DFT results

Q: What does DFT (r2SCAN) give for a Ga atom (with a share of the trapped electrons; neighbours O at 1.85, 1.96 and 2.06 Å; nearest metal Zn at 2.41 Å; 1.71 Å from the defect) at an O vacancy (charge 0; the missing O was bonded to 2 Ga and 1 Zn; nearest metals Ga at 1.7 Å, Ga at 1.8 Å, Zn at 1.9 Å, Zn at 2.9 Å and Zn at 3.6 Å) in InGaZnO4 in a low-density amorphous state at 5.24 g/cm³ (remark: a learned potential made the glass)?
A: The n_s(defect) − n_s(no defect) within the same atom's sphere is 0.17.

Q: What does DFT (r2SCAN) give for an In atom (with a share of the trapped electrons; neighbours O at 2.13, 2.28, 2.32 and 2.37 Å; nearest metal Ga at 2.81 Å; 1.89 Å from the defect) at an O vacancy (charge 0; the missing O was bonded to 2 In and 1 Ga; nearest metals Ga at 1.6 Å, In at 1.9 Å, In at 2.6 Å, Zn at 2.7 Å and Zn at 2.9 Å) in a-In–Ga–Zn–O with cation ratio In:Ga:Zn = 2:1:1 (remark: a learned potential made the glass)?
A: The n_s(defect) − n_s(no defect) within the same atom's sphere is 0.13.

Q: What does DFT (r2SCAN) give for an In atom (with a share of the trapped electrons; neighbours O at 2.13, 2.13 and 2.26 Å; nearest metal In at 2.81 Å; 1.49 Å from the defect) at an O vacancy (charge 0; the missing O was bonded to 3 In; nearest metals In at 1.5 Å, In at 2.1 Å, In at 2.5 Å, Zn at 2.8 Å and Zn at 3.3 Å) in a-In–Ga–Zn–O with cation ratio In:Ga:Zn = 4:2:3 (remark: a learned potential made the glass)?
A: The n_s(defect) − n_s(no defect) within the same atom's sphere is 0.18.

Task: estimate the DFT (r2SCAN) result for a Ga atom (with a share of the trapped electrons; neighbours O at 1.88, 1.93 and 1.97 Å; nearest metal Zn at 2.97 Å; 1.75 Å from the defect) at an O vacancy (charge 0; the missing O was bonded to 1 In, 1 Ga and 1 Zn; nearest metals Ga at 1.7 Å, In at 1.8 Å, Zn at 2.5 Å, Zn at 3.3 Å and Zn at 3.5 Å) in a-In–Ga–Zn–O with cation ratio In:Ga:Zn = 1:3:6 (remark: a learned potential made the glass).
Answer: n_s(defect) − n_s(no defect) within the same atom's sphere 0.10

Q: What does DFT (r2SCAN) give for an In atom (with a share of the trapped electrons; neighbours O at 2.20, 2.23 and 2.25 Å; nearest metal Zn at 2.72 Å; 1.54 Å from the defect) at an O vacancy (charge 0; the missing O was bonded to 3 In and 1 Zn; nearest metals In at 1.5 Å, Zn at 1.8 Å, In at 2.3 Å, In at 2.9 Å and Zn at 3.3 Å) in a-In–Ga–Zn–O with cation ratio In:Ga:Zn = 5:1:6 (remark: a learned potential made the glass)?
A: The n_s(defect) − n_s(no defect) within the same atom's sphere is 0.21.

Q: What does DFT (r2SCAN) give for an In atom (with a share of the trapped electrons; neighbours O at 2.14, 2.17, 2.20 and 2.32 Å; nearest metal In at 3.04 Å; 5.16 Å from the defect) at interstitial H (charge -1; as a hydroxyl; nearest metals In at 2.4 Å, Ga at 2.5 Å, In at 2.5 Å, In at 2.7 Å and Ga at 3.0 Å) in amorphous In-Ga-O with In:Ga = 1:1 (remark: a learned potential made the glass; metals trap two of the electrons, and in HSE06 such forms are almost never as stable as charge +1; includes a lasting rearrangement of the glass)?
A: The n_s(defect) − n_s(no defect) within the same atom's sphere is 0.12.

Q: What does DFT (r2SCAN) give for an In atom (with a share of the trapped electrons; neighbours O at 2.11, 2.23, 2.27 and 2.32 Å; nearest metal Zn at 2.53 Å; 2.53 Å from the defect) at interstitial H (charge -1; as a hydroxyl; nearest metals Zn at 2.3 Å, In at 2.5 Å, In at 2.6 Å, In at 2.6 Å and In at 2.8 Å) in amorphous In-Ga-Zn oxide (In:Ga:Zn = 4:1:1) (remark: a learned potential made the glass; it may ionize in a larger cell; metals trap two of the electrons, and in HSE06 such forms are almost never as stable as charge +1)?
A: The n_s(defect) − n_s(no defect) within the same atom's sphere is 0.14.